Calculated properties

Task: estimate the r²SCAN+rVV10 result for Ca5Te6Y (C2/m).
Answer: ρλ product along the least favorable axis 48.0 ×10⁻¹⁶ Ω m²